Calculated properties

GGA-PBEsol predicts that CoPdNi3 [Imm2] has a cell length a of 2.541 Å, a cell parameter along the b axis of 3.509 Å, a cell length c of 12.69 Å, a density of 10.02 g/cc, an average nearest-neighbor distance ⟨d_NN⟩ of 2.426 Å and a minimum first-shell distance around Co of 2.386 Å. HSE gives V3Re4Si [Pmmm] a mean density of states in a window of roughly ±0.2 eV centred on E_F of 0.305 states/eV per atom. r²SCAN predicts that Tl2TeCl4Br2 [I4/mmm] has an electron effective mass of 0.51 m_e. GLLB-SC gives C₁₂H₁₄Cl₄N₄O₂Pt [No. 2] (at 3 GPa) an electron effective mass of 2.89 m_e. GGA-PBEsol gives CrCu₂ [No. 139] a net spin moment of 0.00 μB per atom. r2SCAN+D3(BJ) gives CH6BF4N3 [R3m] (at 6 GPa) a hole effective mass m_h* harmonically averaged over directions of 2.590 m_e. GGA-PBEsol predicts that In₄Sn₄Bi₃Sb [No. 215] (at 0.5 GPa) has a volume of 31.9 Å3/atom. EAM (force field) predicts that Co₂Al₅ [No. 194] (-0.8% biaxial strain in the (11-20) plane) (remark: doubtful: the cells may differ in a second way, such as a distortion that only some of them made, so their differences needn't come from the stated change) has an energy relative to the unstrained structure of -11.23 meV/atom and an average in-plane normal stress (+ tensile, − compressive) of -0.006 GPa. HSE12s predicts that TiNiAgAl [No. 216] has a bulk modulus of 134 GPa. r²SCAN gives Ba3Ge4 [Cmmm] a longest Ba bond length in the first coordination shell of 3.903 Å. MS1 predicts that Zn₈Sn [No. 139] has an E_form of 0.08 eV atom⁻¹. MACE-MPA-0 (machine-learned potential) gives CaPtGe₂ [No. 166] (remark: without LO-TO splitting) a highest phonon wavenumber at q = 0 (without LO–TO splitting) of 175 cm⁻¹. rev-vdW-DF2 gives Ga4TeSe3 [P63mc] (+1.5% uniaxial strain along [1-100], other dimensions held) an energy relative to the unstrained structure of 1.163 meV/atom and a uniaxial stress σ (positive in tension) of 1.167 GPa. r²SCAN gives KNaSr₂Cl₆ [No. 146] (-0.8% biaxial strain in the (10-10) plane) an electron effective mass of 0.45 m_e. mBEEF gives Sc₂Cu₂Al₂InSn [No. 65] (+2.25% biaxial strain in the (100) plane, other dimensions held) a mean density of states in a window of roughly ±0.2 eV centred on E_F of 0.439 states/eV per atom. r2SCAN+D3(BJ) predicts that C18H12CuS12 [P-1] (+0.75% biaxial strain in the (010) plane) has a mean density of states in a window of roughly ±0.4 eV centred on E_F of 0.135 states/eV per atom, an energy relative to the unstrained structure of 0.154 meV/atom and an average in-plane normal stress (+ tensile, − compressive) of 0.294 GPa. r²SCAN gives MnCo₄Te₆ [No. 148] (-2% biaxial strain in the (0001) plane) (remark: not the ground state; doubtful) an energy relative to the unstrained structure of 4.076 meV/atom and an average in-plane normal stress (+ tensile, − compressive) of -1.883 GPa. HSE gives Pd₅In [No. 12] a volume of 15.6 Å3/atom. RPA@r2SCAN predicts that rutile-type ZrO₂ has a structural energy difference relative to the Pbcn form of 29.47 meV/atom. GGA-PBEsol predicts that TaMnPd₆ [No. 123] has a longitudinal sound velocity v_l (polycrystalline) of 5.185 km/s, a polycrystalline shear wave velocity of 2.764 km/s and an elastic Debye temperature θ_D of 375.7 K. OFR2 gives MgCd₃S₂Se₂ [No. 160] (remark: doubtful: the gap is so narrow that the bands may be inverted) a hole effective mass m_h* harmonically averaged over directions of 0.564 m_e. HSE predicts that Pd₄Cd₃Al [No. 139] has an E_form of -0.67 eV atom⁻¹. GGA-PBEsol predicts that InMnVBr₆ [No. 149] has an E_form of -0.89 eV atom⁻¹. HSE gives RbBiCl₆ [No. 166] a density of 2.956 g/cc, an average nearest-neighbor distance ⟨d_NN⟩ of 2.664 Å, a cell length a of 7.122 Å, a cell length c of 19.46 Å and a mean Rb-site bond distance (CN = 12) of 3.992 Å.